We ran rev-vdW-DF2 on a heterostructure of monolayer WS2 on polar monolayer α-In2Se3 (√7×√7 on 2×2 cells, rotated by 19°, the polar layer strained to fit, the polar layer's dipole towards WS2, which lies on its fourfold side) (remark: not checked against measurements) and found that its electrostatic potential jump across the slab, top minus bottom vacuum is 1.096 V. We ran HSE06-D3(BJ) on r²SCAN+rVV10 geometries on the ML HfSe2/ML Al2Se3 vdW heterostructure (Al2Se3 in the polar α-In2Se3 phase) (1×1 on 1×1, polar layer lattice-matched by strain and polarized toward HfSe2, contact on its tetrahedral side) (remark: not checked against measurements) and found that its electrostatic potential jump across the slab, top minus bottom vacuum is 1.912 V. When an SnS-type monolayer of Si2STe (Si and S above, Si and Te below) (polar initial guess, then relaxed) is calculated with HSE06 on r²SCAN+rVV10 geometries (remark: not checked against measurements; another form is lower than the polar one), the electrostatic potential jump across the slab, top minus bottom vacuum is -0.169 V. When the ML ZrSe2/ML Ga2Se3 vdW heterostructure (Ga2Se3 in the polar α-In2Se3 phase) (1×1 on 1×1, polar layer lattice-matched by strain and polarized toward ZrSe2, contact on its tetrahedral side) is calculated with HSE06-D3(BJ) on r²SCAN+rVV10 geometries (remark: not checked against measurements), the electrostatic potential jump across the slab, top minus bottom vacuum is 1.285 V. We ran HSE06-D3(BJ) on r²SCAN+rVV10 geometries on monolayer GaSe-type InS on a polar monolayer of α-In2Se3-type Ga2Se3 (1×1 on 1×1 cells, the polar layer strained to fit, the polar layer's dipole towards GaSe-type InS, which lies on its fourfold side) (remark: not checked against measurements) and found that its electrostatic potential jump across the slab, top minus bottom vacuum is 1.240 V. When the NbOI2-type monolayer TaOClBr oriented with Cl above and Br below (polar initial guess, then relaxed) is calculated with HSE06 on r²SCAN+rVV10 geometries (remark: not checked against measurements; it has no polar well), the electrostatic potential jump across the slab, top minus bottom vacuum is -0.447 V.